DFT results

formula, system, functional, remark, tensile surface stress along the 5.08 Å in-plane lattice vector (compression negative) [N/m], surface stress perpendicular to the 5.08 Å cell edge (tensile positive) [N/m], magnitude of the surface shear stress along the 5.08 Å cell edge [N/m]
isolated slab with 6 metal-atom layers built from bulk ferroelectric Pca21 ZrO2 in the (010) orientation, "polar c axis, bare surfaces", r²SCAN+rVV10, not checked against measurements, -2.15, 1.10, 0.01